Within r²SCAN, Ca<sub>2</sub>Au (C2/m, #12) is found to have an average Bader charge of Ca of 1.09 e and an average Bader charge of Au of -2.19 e.
Within r²SCAN, Ba<sub>2</sub>Pd<sub>6</sub>SnGe (C2/m, #12) is found to have a Drude plasma energy ħΩ_p of 3.34 eV, an rms electron group velocity at E<sub>F</sub> of 4.80 ×10⁵ m/s, a ρλ of 22.8 ×10⁻¹⁶ Ω m², a minimum plasma frequency of 3.32 eV, a ħω_p (max) of 3.37 eV and a ρλ product along the best axis of 20.7 ×10⁻¹⁶ Ω m².
SrGeTeO<sub>6</sub> (P312, #149) was studied in r²SCAN, where its n-type DOS effective mass equals 0.49 m0, its conduction band effective density of states N<sub>c</sub> at 300 K equals 8.6e+18 per cm³, its splitting between the lowest and second-lowest conduction bands equals 2.82 eV, its m<sub>h</sub>* equals 8.0 m0, its valence band DOS mass equals 22 m0 and its N<sub>V</sub> (300 K) equals 2.5e+21 per cm³.
Within r²SCAN, CoNi<sub>3</sub>Pt<sub>4</sub> (I4/mmm, #139) is found to have a shortest Ni–Pt distance of 2.61 Å and a shortest Co–Pt distance of 2.63 Å.
CaLaZn<sub>2</sub> (Fm-3m, #225) was studied in r²SCAN, where its average Bader volume of Ca equals 15.1 Å^3, its average Bader volume of La equals 26.2 Å^3 and its average Bader volume of Zn equals 30.2 Å^3.
Within r²SCAN, ScMg<sub>2</sub>Au<sub>4</sub>Zn (R-3m, #166) is found to have an absorption cross section per particle volume (C<sub>abs</sub>/V) for a small sphere immersed in water, 400 to 700 nm of 17 μm²/μm³ and an absorption cross section per particle volume (C<sub>abs</sub>/V) for a small sphere immersed in water, 700 to 1350 nm of 3.2 μm²/μm³.
BaCaGa (P4/nmm) was studied in r²SCAN, where its ρλ figure of merit along the worst transport axis equals 40.5 ×10⁻¹⁶ Ω m² and its degree of transport spin polarisation equals -76 %.
Within HSE06, RbLiGeBr4 (P21/m) is found to have a calculated band gap of 3.51 eV.
Sc2MgCBi (P4/mmm) was studied in r²SCAN, where its real dielectric function ε<sub>1</sub>(633 nm) equals 9.9 and its imaginary part of the dielectric function at 633 nm equals 13.
Ti<sub>12</sub>Sn<sub>3</sub>Sb (Pmmm, #47) was studied in r²SCAN, where its calculated band gap with SOC equals 0.00 eV.
Within r²SCAN, BaLaB<sub>12</sub> (Fm-3m, #225) is found to have a Drude plasma energy ħΩ_p of 4.04 eV, an rms electron group velocity at E<sub>F</sub> of 9.18 ×10⁵ m/s and a ρλ of 28.0 ×10⁻¹⁶ Ω m².
Within r²SCAN, Ta<sub>2</sub>NbFe<sub>3</sub> (P4/mmm, #123) is found to have a cell volume per atom of 14.4 A^3/atom.
Cu<sub>5</sub>Zn<sub>4</sub> (I4/mmm, #139) was studied in r²SCAN, where its Cu 3d PDOS at E<sub>F</sub> (states/eV/Cu atom) equals 0.078 and its Zn 3d PDOS at E<sub>F</sub> (states/eV/Zn atom) equals 0.007.
Within r²SCAN, Sc<sub>4</sub>BiAsTe<sub>2</sub> (P2/m, #10) is found to have a reflectance at 450 nm of 35 %, a reflectance at 550 nm of 34 %, a reflectance at 633 nm of 35 % and a reflectance at 650 nm of 35 %.
Within r²SCAN, Mg<sub>2</sub>FeRuGe<sub>2</sub> (Ibam, #72) is found to have a ρλ figure of merit along the worst transport axis of 63.7 ×10⁻¹⁶ Ω m².
Within r2SCAN+rVV10 shifted to the HSE06 gap, C13H14Cl2CoN2 (Imm2) is found to have a direct optical absorption onset E<sub>onset</sub> at 1 μm⁻¹ of 3.78 eV, a calculated offset of the absorption onset above the band gap of 0.20 eV, a direct optical absorption onset E<sub>onset</sub> at 10 μm⁻¹ of 4.37 eV, a direct absorption coefficient at 589 nm of 0.00 per μm and an ideal solar cell efficiency η (thickness L = 0.5 μm, direct absorption) of 0.3 %.